First-principles data

Within r2SCAN, Mn5Al2 (R-3m) (remark: doubtful; without LO-TO splitting) is found to have a highest zone-center phonon frequency of 348 cm⁻¹. Within LDA, Mg₂NiPd (Fm3̄m) (remark: without LO-TO splitting) is found to have a highest zone-center phonon frequency of 318 cm⁻¹. Ga₃AsS₂ (Immm) was studied in HSE06 (remark: without LO-TO splitting), where its highest zone-center phonon frequency equals 240 cm⁻¹. titanium(IV) sulfide (P4₂/mnm) (at p = 2 GPa) was studied in HISS (remark: without LO-TO splitting), where its highest zone-center phonon frequency equals 439 cm⁻¹. Within r2SCAN, Cs₂PdH₄ (P4₂/mnm) (uniaxial strain ε = +3.6% along [001]) (remark: without LO-TO splitting) is found to have a highest zone-center phonon frequency of 1865 cm⁻¹. MgHfPd2 (Fm-3m) was studied in PET-OMAD-S (machine-learned potential) (remark: without LO-TO splitting), where its highest zone-center phonon frequency equals 265 cm⁻¹. Within PET-OMAD-S (machine-learned potential), CaMgSb (I4/mmm) (remark: without LO-TO splitting) is found to have a highest zone-center phonon frequency of 246 cm⁻¹. Within PET-OMat-S (machine-learned potential), Ti3CuN (P63/mmc) (remark: without LO-TO splitting) is found to have a highest zone-center phonon frequency of 837 cm⁻¹. Within PBEsol, Li₇TaO₆ (R3) ((0001) biaxial strain, ε = +2.4%) (remark: without LO-TO splitting) is found to have a highest zone-center phonon frequency of 723 cm⁻¹. Ba₂HgTe₂F₂ (P4̄m2) was studied in HSE06 (remark: without LO-TO splitting), where its highest zone-center phonon frequency equals 241 cm⁻¹. Pt₄AgTiCu₄ (Pmmm) (at p = 5 GPa) was studied in EAM (force field) (remark: without LO-TO splitting), where its highest zone-center phonon frequency equals 274 cm⁻¹. Within r2SCAN, Zn2Hg3Te5 (I-4m2) (remark: without LO-TO splitting) is found to have a highest zone-center phonon frequency of 179 cm⁻¹. Within PBEsol, La₂Pd₂PBiO₂ (P4mm) (at p = 10 GPa) (remark: without LO-TO splitting) is found to have a highest zone-center phonon frequency of 406 cm⁻¹. GaAlNP (Pmn2₁) was studied in r2SCAN (remark: without LO-TO splitting), where its highest zone-center phonon frequency equals 664 cm⁻¹. Within LDA, TlTeH (P1̄) (remark: without LO-TO splitting) is found to have a highest zone-center phonon frequency of 4170 cm⁻¹. TaNbCo₂Si₂ (P4̄m2) ((001) biaxial strain, ε = +1.5%) was studied in r2SCAN (remark: without LO-TO splitting), where its highest zone-center phonon frequency equals 390 cm⁻¹. Within r2SCAN, HgZn₇S₆Se₂ (P3m1) (remark: without LO-TO splitting) is found to have a highest zone-center phonon frequency of 337 cm⁻¹. strontium aluminum niobate (I4/m) was studied in r2SCAN (remark: doubtful; without LO-TO splitting), where its highest zone-center phonon frequency equals 849 cm⁻¹. Within PET-OMat-S (machine-learned potential), TiAuZnAl (Pmmm) (remark: without LO-TO splitting) is found to have a highest zone-center phonon frequency of 319 cm⁻¹. BeCd₂Se₃ (P3m1) was studied in PBEsol (remark: without LO-TO splitting), where its highest zone-center phonon frequency equals 538 cm⁻¹. Within PBEsol, YAu₂Si₂ (I4/mmm) (remark: without LO-TO splitting) is found to have a highest zone-center phonon frequency of 488 cm⁻¹. A15 vanadium-gallium (Pm3̄n) (applied [110]–[001] shear of +5.4%) was studied in HISS (remark: doubtful: the cells may differ in a second way, such as a distortion that only some of them made, so their differences needn't come from the stated change; without LO-TO splitting), where its highest zone-center phonon frequency equals 311 cm⁻¹. Ti₂TaSb (P4/mmm) was studied in PBEsol (remark: without LO-TO splitting), where its highest zone-center phonon frequency equals 256 cm⁻¹. LiFeBr₄ (I4̄) (constrained to the LiFeCl₄ lattice) was studied in HISS (remark: doubtful: it relaxed to a cell whose proportions differ from the given one's by over 8%; without LO-TO splitting), where its highest zone-center phonon frequency equals 333 cm⁻¹.